Simulation summary

Crystal, Symmetry, Case, Method, Remark, Result
C6H2F4O2, P2_1/c, under an applied pressure of 1 GPa, r2SCAN+rVV10, doubtful, hole effective mass (harmonic mean over directions) 6.556 m_0
Al2NbVO8, Pmma, -1.2% (001) biaxial strain, GGA-PBEsol, -, hole effective mass (harmonic mean over directions) 1.552 m_0
TaMoCo4, P-3m1, -, GGA-PBEsol, -, spin polarisation near the Fermi level -3.17 %; G_VRH 122.4 GPa; elastic stiffness constant C11 470.3 GPa; elastic stiffness constant C12 173.3 GPa; elastic stiffness constant C13 176.8 GPa; elastic stiffness constant C33 478.4 GPa
Rb2InBiCl6, Fm-3m, -, WC, -, mean atomic volume 34.8 Å³/atom